Simulation summary

crystal  space group  method  largest local moment [Bohr magnetons]  μ0M [T]  magnetic energy difference ΔE = E_other − EFM (lowest-energy other order) [meV per magnetic atom]
SnCu2O5  C2/c  r²SCAN+rVV10  0.91  0.00  -91